First-principles data

- Br6In2Nb in C2/m: PBEsol+DMFT highest long-lived on-site d-electron moment in the paramagnetic (PM) phase 0.936 μB, max. d-shell μ_inst 1.700 μB
- Co5Cr2Ni in I4/mmm: PBEsol+DMFT highest long-lived on-site d-electron moment in the paramagnetic (PM) phase 1.505 μB, max. d-shell μ_inst 2.583 μB, quasiparticle mass renormalization 2.285